Calculated properties

We ran HSE on substitutional S on the O site complexed with the Na interstitial (S_O–Na_i) in alpha-quartz silica (charge 0, spin 1/2, about C1 symmetry) and found that its spin population summed over all Na atoms is 0.00 electrons, its spin population summed over all O atoms is 0.34 electrons, its spin population summed over all S atoms is 0.03 electrons and its spin population summed over all Si atoms is 0.63 electrons.